Calculated properties

DFT (r2SCAN) gives a Zn atom (bonded to 5 O; 3.23 Å from the defect) at an O vacancy (charge 0; the missing O was bonded to 1 In, 1 Ga and 1 Zn; nearest metals Ga at 1.6 Å, Zn at 1.8 Å, In at 2.5 Å, Zn at 3.2 Å and Ga at 3.3 Å) in a-InGaZnO (In:Ga:Zn = 1:2:1) (remark: not checked against measurements; a learned potential made the glass; with the core hole its sign may differ) an initial-state chemical shift of the Zn 1s binding energy from its mean in the defect-free film of 0.45 eV and an initial-state ΔBE(Zn 1s) vs. the same atom without the defect of 0.09 eV. hybrid DFT (HSE06) predicts that Hf0.5Zr0.5O2 (polar orthorhombic, No. 29) doped with Ge and Ce on 6.25% and 6.25% of the cation sites respectively (zero stress, one Hf14Zr14Ge2Ce2O64 special quasirandom structure (SQS)) has a mean static dielectric constant at fixed strain of 26.4, a static dielectric constant along the long a axis at fixed strain of 20.6, a static relative permittivity εr along the b axis at constant strain of 29.2 and a κ along the polar axis c (static, fixed strain) of 29.4. RPBE//r²SCAN+rVV10 gives the reaction In* + 3 F* + H2O(g) → In vacancy + InF2(OH)(g) + HF(g) at a top In atom (originally bonded to 6 F) on InF3(01-12) (1.17 nm² cell) (remark: r2SCAN+rVV10 missed its lab check on which materials etch) an overall reaction energy, normalized per atom removed of 3.58 eV. r²SCAN+rVV10 gives an F atom (bonded to Ge of the surface; accepting an H bond from O) of reacted XeF2 (split into Xe (with no bond to the surface), F (on Ge) and F (on Si)) on Si0.5Ge0.5(100) with all dimers as OH–Si–Ge–H, alternating in orientation along the row (θ = 0.82 nm⁻²) (remark: one random arrangement of the alloy; other products may be lower) a fluorine–germanium bond distance to the surface of 1.80 Å, a d(H···A) of the H-bond accepted from O of 1.91 Å and a height z (z = 0 at the top heavy atom of the adsorbate-free surface) of -1.1 Å. r²SCAN with half a core hole predicts that an O atom (neighbours Ga at 1.77 Å (which has 4 O), Zn at 1.89 Å (3 O), Zn at 1.97 Å (4 O); 2.94 Å from the defect) at an O vacancy (charge +2; the missing O was bonded to 3 Ga; nearest metals Ga at 2.3 Å, Ga at 2.3 Å, Ga at 2.9 Å, Zn at 3.0 Å and Ga at 3.0 Å) in a-InGaZnO (In:Ga:Zn = 1:4:1) (smeared by 1 eV, energy axis anchored to the peak position measured for ZnO) (remark: not checked against measurements; a learned potential made the glass; includes a lasting rearrangement of the glass) has an oxygen K-edge photoabsorption cross section at peak 1 of 3 of 1.09 Mb, an O K-edge XAS peak cross-section (peak 2 of 3) of 1.01 Mb and a σ_abs at the 3rd of 3 O K-edge peaks of 0.52 Mb. DFT (r2SCAN) gives heavily doped CdTe (F-43m) with 3.12% substitution of Te by Cl ([Cl] = 4.5×10²⁰ cm⁻³) (periodically arranged neutral impurities, cell dimensions from r2SCAN+rVV10 for the undoped crystal, no spin-orbit interaction) (remark: the same calculation in HSE06 missed its lab check) an absorption-edge blueshift of the pristine host in the rigid-band approximation (RBA) at equivalent electron doping of 1.109 eV, an optical mass m_opt of the unperturbed host bands filled to the same electron concentration of 0.360 m₀ and an unscreened intraband plasma energy ħω_p of the dopant-free host with the Fermi level rigidly shifted to the same electron density of 1.31 eV. r²SCAN+rVV10 gives a shorted capacitor of wurtzite Al0.67Sc0.33N (0001) on Pt(111) and under Nb-ended NbN(111) (8 cation planes thick, ordered alloy with zigzag chains of the rarer cation, fcc Pt and rock-salt NbN strained to fit the film, abrupt single-domain model, polarized away from the top interface, at the interface that the polarization points away from) (remark: not checked against measurements; the top electrode is strained by up to 5.0%) an interlayer spacing between the last cation layer of the film and the first electrode layer of 2.62 Å, a rumpling of the electrode's first atomic plane of 0.06 Å, an areal Bader charge density of the nearer half of the electrode of 4.09 e/nm², a mean Bader charge on the outermost nitrogen atoms of the film of -2.08 e and a furthest extent of the film's nitrogen beyond its last cation layer towards the electrode of 0.58 Å. rev-vdW-DF2 on r²SCAN+rVV10 geometries gives the reaction Ca-O + HF → Ca-F + H-O of one molecule with one Ca-O bond in CaMgSi2O6 (amorphous) (site-averaged over 3 representative bonds) (remark: the same calculation in r2SCAN+rVV10 missed its lab check on reaction energies; a learned potential made the glass; the search is unsure in glasses with a metal; many such bonds gave no path; at some sites the attacked bond doesn't fully break; at some sites it includes a lasting rearrangement of the glass) an energy of reaction from the separated gas molecule and glass, negative when energetically favored of -0.03 eV.